compound; symmetry; system; method; remark; result
cinnabar-type mercury telluride; -; Cu in an interstitial position (Cuᵢ); r²SCAN+rVV10; -; "V(host + one Cu atom) − V(host) -4.8 Å^3; change in the cell's net magnetic moment due to a single copper interstitial 0.00 μB"
orthorhombic sodium lanthanum titanate; Cmmm; -; r2SCAN meta-GGA; -; net magnetic moment μ 0.00 μB per atom
orthorhombic Pd₂IrTe₃; Pnma; (103) surface plane; r2SCAN meta-GGA; -; surface formation energy 0.43 J/m2
orthorhombic Mg₂NiB₆; Pbam; (041) surface plane; RPBE; -; C adsorption energy (RPBE) 1.11 eV
cubic BaSr₃Ti₂Ge₂O₁₂; Pn-3m; Na substitutional on Sr (Na_{Sr}); r²SCAN, against HSE06's band edges; -; "depth of the impurity acceptor level above the top of the valence band 0.34 eV; depth ΔE of the deepest defect level from the closer of Ec and Ev 0.34 eV"
tetragonal TiV₄Ge₃; I4/mcm; -; r2SCAN meta-GGA; -; formation energy per atom -0.44 eV/atom
α-molybdenum disilicide; -; (001) surface plane, sites: 2; RPA, on RPBE's structures; -; CO adsorption energy (RPA) -0.02 eV
rhombohedral strontium orthovanadate; R-3m; (10-11) surface plane; band alignment (HSE06, as a correction to r²SCAN); "about 1.4 eV more on a face of like energy; the crystal distorts in a learned potential"; limiting energy barrier from GaN at the lowest-energy facet with the HSE06 hybrid functional -0.40 eV